We ran PET-OMat-S (machine-learned potential) on Pb$_3$SrLi$_4$N$_4$ (No. 121) (remark: doubtful: the cell and its end members may not have kept one structure) and found that its energy relative to the composition-weighted average of LiSrN and LiPbN in their P42/mmc forms is -14.28 meV/atom.